Simulation summary

* α-cristobalite SiO2(101) with a single-silanol density of 4.9 nm⁻², band of the O-H stretch of weakly hydrogen-bonded OH bonded to Hf and Si (one mode per cell) at the reacting site after the step B-O-H* + HfCl4 → B-O-HfCl3* + HCl (earlier: BCl3 binds at O-H and loses Cl as HCl, then H2O replaces the grafted group's Cl with OH, releasing HCl (twice)), 1.6 nm² cell: rev-vdW-DF2 (remark: not checked against measurements; the product may have lower forms) infrared intensity (per cell, field normal to the surface) 56 km/mol